When CN on the bare copper (111) surface (molecular adsorption, coverage 1.14 nm⁻²) is calculated with r2SCAN+rVV10, the net QTAIM charge of the adsorbate is -0.64 e, the change in work function on adsorption (ΔΦ) is 0.68 eV and the modulus of the adsorbate's Hirshfeld-projected spin magnetic moment is 0.00 μB.